ScIn7 [P4/mmm, No. 123] by r2SCAN => density ρ 7.17 g/cm³, cohesive energy 2.75 eV atom⁻¹, density of states at the Fermi level 0.52 per eV per atom
YZnGe [P63/mmc, No. 194] by r2SCAN => density ρ 6.24 g/cm³, decomposition energy (negative if stable) -68 meV atom⁻¹, cohesive energy 3.93 eV atom⁻¹, density of states at the Fermi level 0.18 per eV per atom
AgFe(SeO4)2 [C2/m, No. 12] by r2SCAN+U => density ρ 4.53 g/cm³, decomposition energy (negative if stable) -2 meV atom⁻¹
YO(OH) [P21/m] by r2SCAN => density ρ 4.58 g/cm³, decomposition energy (negative if stable) -25 meV atom⁻¹, cohesive energy 5.90 eV atom⁻¹
FeCo4Ga5 [P4/mmm, No. 123] by r2SCAN => density ρ 8.93 g/cm³, decomposition energy (negative if stable) 75 meV atom⁻¹, cohesive energy 3.92 eV atom⁻¹, density of states at the Fermi level 0.23 per eV per atom
Ni2GaGe [P21/m, No. 11] by r2SCAN+rVV10 => density ρ 8.27 g/cm³, decomposition energy (negative if stable) 60 meV atom⁻¹, cohesive energy 4.52 eV atom⁻¹, density of states at the Fermi level 0.32 per eV per atom
Al2VO5 [Cmcm, No. 63] by r2SCAN+U+rVV10 => density ρ 3.85 g/cm³, decomposition energy (negative if stable) 54 meV atom⁻¹
MgBeO2 [P3121] by r2SCAN => density ρ 3.13 g/cm³, cohesive energy 5.61 eV atom⁻¹
W3P [I-42m, No. 121] by r2SCAN => density ρ 16.63 g/cm³, decomposition energy (negative if stable) 104 meV atom⁻¹, cohesive energy 6.93 eV atom⁻¹, density of states at the Fermi level 0.57 per eV per atom
Zr6Os7Ga16 [Fm-3m, No. 225] by r2SCAN => density ρ 10.53 g/cm³, decomposition energy (negative if stable) 105 meV atom⁻¹, cohesive energy 5.07 eV atom⁻¹, density of states at the Fermi level 0.41 per eV per atom
CaIn3 [Pm-3m, No. 221] by r2SCAN => density ρ 6.22 g/cm³, decomposition energy (negative if stable) 31 meV atom⁻¹, cohesive energy 2.73 eV atom⁻¹, density of states at the Fermi level 0.40 per eV per atom
LiSrSb [Pnma, No. 62] by r2SCAN => density ρ 4.35 g/cm³, decomposition energy (negative if stable) -79 meV atom⁻¹, cohesive energy 3.11 eV atom⁻¹